[hybrid DFT (HSE06)] ferroelectric LiNbO3 in R3c, potassium on the lithium site (K(Li)) (remark: this charge state isn't settled): distance from the K atom to its nearest neighbour, O (charge -1) = 2.31 Å, displacement of the K atom from the lattice site (charge -1) = 0.52 Å
[hybrid DFT (HSE06)] HfZrO4 in P21, K on Zr's site, an ordered alloy: distance from the K atom to its nearest neighbour, O (charge +3) = 2.34 Å, displacement of the K atom from the lattice site (charge +3) = 0.76 Å, distance from the K atom to its nearest neighbour, O (charge +1) = 2.34 Å, displacement of the K atom from the lattice site (charge +1) = 0.40 Å, distance from the K atom to its nearest neighbour, O (charge -1) = 2.36 Å, displacement of the K atom from the lattice site (charge -1) = 0.42 Å